methylated amorphous SiO2 (a model of SiOCH), with 2.8 Si-CH3 and 1.4 OH per nm², reaction OH* + OctSH → C8H17S* + H2O (OctSH = 1-octanethiol), 2.90 nm² cell | r²SCAN+rVV10 (remark: one patch of a glass that a learned potential made; the slab may have a lower form) | d(Si–S) of the new bond in the product: 2.10 Å